Simulation summary

Q: What does DFT-PBEsol give for PdAuIn8 (C222, orthorhombic)?
A: The density is 8.569 g/cm³, the mean distance to the nearest neighbour is 2.772 Å, the lattice constant a is 6.251 Å, the lattice constant b is 12.07 Å, the lattice constant c is 6.276 Å and the mean distance from the In site to its 4 nearest neighbours is 2.939 Å.

Q: What does DFT-r2SCAN give for Pb2TeS (Fmmm, orthorhombic)?
A: The density is 8.174 g/cm³, the mean distance to the nearest neighbour is 3.082 Å, the lattice constant a is 7.775 Å, the lattice constant b is 10.56 Å, the lattice constant c is 11.37 Å and the mean distance from the Pb site to its first shell of neighbours is 3.394 Å.

Q: What does PBE+D3(BJ) give for 1T-TiSe2 (P-3m1)?
A: The density is 5.569 g/cm³, the mean distance to the nearest neighbour is 2.541 Å, the lattice constant a is 3.482 Å, the lattice constant c is 5.846 Å and the mean distance from the Se site to its 3 nearest neighbours is 2.541 Å.
When it is measured, the density is 5.26 g/cm³ (hexagonal) and a = 3.54, c = 6.007 Å (hexagonal).

Q: What does DFT-PBE give for PbSn (R-3m, rhombohedral)?
A: The density is 8.986 g/cm³, the mean distance to the nearest neighbour is 3.473 Å, the lattice constant a is 3.473 Å, the lattice constant c is 17.30 Å and the shortest distance from Pb to another atom is 3.473 Å.

Q: What does DFT-PBE give for NiPdAs (P-62m)?
A: The density is 9.301 g/cm³, the mean distance to the nearest neighbour is 2.519 Å, the lattice constant a is 7.027 Å, the lattice constant c is 3.006 Å and the mean distance from the Ni site to its 11 nearest neighbours is 2.743 Å.
In the lab, NiPdAs (majakite) shows a density of 10.42 g/cm³ (X-ray density).

Q: What does DFT-PBEsol give for YScInN3 (P-3m1, trigonal) (P-3m1 order with 33% unlike pairs)?
A: The density is 6.353 g/cm³, the mean distance to the nearest neighbour is 2.314 Å, the lattice constant a is 3.322 Å and the lattice constant c is 15.90 Å.

Q: What does DFT-PBE give for Co2Pd2Si3Ge (Pm)?
A: The density is 7.354 g/cm³, the mean distance to the nearest neighbour is 2.348 Å, the lattice constant a is 5.447 Å, the lattice constant b is 3.315 Å, the lattice constant c is 6.097 Å and the β of the conventional cell is 90.13 °.

Q: What does DFT-PBE give for LuTaO4 (P-4m2, tetragonal)?
A: The density is 10.30 g/cm³, the mean distance to the nearest neighbour is 2.077 Å, the lattice constant a is 3.564 Å and the mean distance from the Lu site to its 4 nearest neighbours is 2.137 Å.
When LuTaO4 (phase not stated) is measured, the density is 9.75 g/cm³.